orthorhombic perovskite CaCoO3 [Pnma], (001) surface / DFT (r2SCAN) / specific surface energy: 0.81 J/m^2
tetragonal AlGa2InSb4(110) surface [P-42m] / r²SCAN+rVV10 / specific surface energy: 0.65 J/m^2